Calculated properties

## NaLiNb2O6 [R3], -0.8% biaxial strain in the (11-20) plane
DFT (PBE) results
mean atomic volume: 12 Å³/atom

## Nb2WVO8 [C2/m, no. 12], +0.8% (100) biaxial strain
DFT (PBE) results
remark: not the ground state
mean atomic volume: 12 Å³/atom

## La2In3Sn2Pb [Pmmm, no. 47]
PET-MAD-S 1.6 (machine-learned potential) results
mean atomic volume: 27 Å³/atom

## HfPt5 [F-43m]
DFT (PBE) results
mean atomic volume: 17 Å³/atom